Task: estimate the HSE result for the (110) surface of Pt3Pd2 (I4/mmm) (3.9 Å film) (remark: doubtful: it includes the strain energy of another functional's geometry).
Answer: surface energy σ 1.90 J m⁻²

Q: What does GGA-PBEsol give for the (001) face of Ba$_2$NbN$_3$ (C2/c, no. 15) (13.1 Å thick film)?
A: The surface energy σ is 0.69 J m⁻².

Task: estimate the HSE result for the (001) face of Sc$_2$InN$_3$ (Cmcm, no. 63) (4.5 Å thick film).
Answer: surface energy σ 1.07 J m⁻²

Q: What does PET-OMat-S (machine-learned potential) give for the (311) face of damiaoite (PtIn$_2$) (3.8 Å thick film)?
A: The surface energy σ is 0.85 J m⁻².